formula & space group & case & theory & remark & result \\
\hline
D022 NbAl3 & I4/mmm & neutral Nb-on-Al antisite (site 2 of 2), 36-atom cell & HSE06 & - & D(E) averaged from about 0.4 eV below to about 0.4 eV above EF 0.207 states/eV per atom \\
LaAg2Al2 intermetallic & I4/mmm & - & TM & - & D(E) averaged from about 0.4 eV below to about 0.4 eV above EF 0.620 states/eV per atom \\
copper iron sulfide (CuFe2S3) & Pnma & - & PBEsol+SOC & doubtful: the run may have ended in a false, metastable or unconverged electronic or spin state & D(E) averaged from about 0.4 eV below to about 0.4 eV above EF 0.696 states/eV per atom \\
Ta2Nb2CN3 & Cm & - & HSE06 & - & D(E) averaged from about 0.4 eV below to about 0.4 eV above EF 0.244 states/eV per atom \\
Pt8Ga intermetallic & I4/mmm & Ni(Pt) (next to 2 Ga and 10 Pt), site fraction 1/24 & PBEsol & - & D(E) averaged from about 0.4 eV below to about 0.4 eV above EF 0.986 states/eV per atom; spin polarization near the Fermi level -5.20 %; highest spin magnetic moment among all atomic sites 0.577 Bohr magnetons \\
V2MoIr & Fm-3m & W substituting for V, 1 in 16 & r²SCAN+SOC & - & D(E) averaged from about 0.4 eV below to about 0.4 eV above EF 1.107 states/eV per atom \\
Rh4La2Ge3Si & P-4m2 & Ag(Rh) (site 1 of 3), site fraction 1/16 & r²SCAN+D3(BJ)-ATM & - & D(E) averaged from about 0.4 eV below to about 0.4 eV above EF 0.594 states/eV per atom \\
barium zinc germanide (Ba3Zn4Ge2) & C2/m & B(i)^{×}, 27-atom simulation cell & SCAN+rVV10 & - & D(E) averaged from about 0.4 eV below to about 0.4 eV above EF 0.514 states/eV per atom \\